With r2SCAN-D4//ωB97X-D3(BJ), we obtain for the gas-phase dissociative ionization e⁻ + HCOOH → HOCH + O⁺ + 2 e⁻ (parent molecule: formic acid) a 0 K thermochemical threshold energy of 21.46 eV.

Calculations on cobalt incorporated on the aluminum sublattice (Co_Al) in CuAu-I GaAlAs2 (atomically ordered alloy) with hybrid DFT (HSE06) yield a d_min(Co–As), q = 0 of 2.40 angstrom, a Δr(Co) from the lattice site, q = 0 of 0.01 angstrom, a d_min(Co–As), q = -1 of 2.42 angstrom and a Δr(Co) from the lattice site, q = -1 of 0.01 angstrom.